First-principles data

IrRh5Pt4 (P4/mmm, tetragonal) was studied in optB88-vdW, where its heat of formation equals 0.0 eV/atom.

SrCo2Ga3 (Cmcm, orthorhombic) was studied in mBEEF, where its average DOS within approximately ±0.4 eV of the Fermi level equals 0.655 states/eV per atom.

Within PBEsol+DMFT, Hf2FeIr2CuGa2 (P-4m2) is found to have a maximum long-time d-shell magnetic moment in the paramagnetic phase of 0.842 Bohr magnetons and an instantaneous d-shell moment (maximum over sites) of 1.858 Bohr magnetons.

Within DFT-LDA, a neutral As-on-Te antisite (As_Te) (6-fold site) in a sheet of As2Te3 (35-atom cell, As-rich) (remark: doubtful: it includes the strain energy of another functional's geometry) is found to have an E_f of 1.3 eV.